Calculated properties

Crystal	Space group	Method	Result	experimental value
Sr$_2$PtGa	R3m, No. 160	Eliashberg theory (on r²SCAN's linear response, with PBEsol's spin-orbit correction)	product of λ and the phonons' mean square energy in r2SCAN, with any correction for spin-orbit coupling 55 meV²; logarithmic mean energy of the phonons that couple in r2SCAN, with any correction for spin-orbit coupling 8.3 meV	-
BaIn$_2$Sb$_4$	Pnma, No. 62	r²SCAN	lattice thermal conductivity along a at 300 K by the Boltzmann equation in r2SCAN 0.68 W/(m K); lattice thermal conductivity along b at 300 K by the Boltzmann equation in r2SCAN 1.32 W/(m K); lattice thermal conductivity along c at 300 K by the Boltzmann equation in r2SCAN 0.44 W/(m K); free path beyond which half of the heat is carried at 300 K by the Boltzmann equation in r2SCAN 15.8 nm; mean lattice thermal conductivity with one isotope of each element at 300 K by the Boltzmann equation in r2SCAN 0.82 W/(m K); share of the heat-carrying phonons' scattering that is by four-phonon collisions at 300 K by the Boltzmann equation in r2SCAN 12.3 %	thermal conductivity 1.7 W/(m K) (298 K, total, ingot sample, p-type), thermal conductivity 1.7 W/(m K) (polycrystal, 298 K, ingot sample, total, approximate)